DFT results

Crystal; System; Method; Change in the cell's outward dipole (with the products adsorbed, from the surface before the step) [e Å]
bare monoclinic HfO2(-111); reaction H2 → H* + H* (dissociative adsorption), 1.31 nm² cell; r2SCAN+rVV10; -0.14